Li7Zn [P-6m2]
functional: DFT (PBEsol)
remark: doubtful
ΔE_mix vs. P63/mmc Li and P63/mmc Zn: -22.41 meV/atom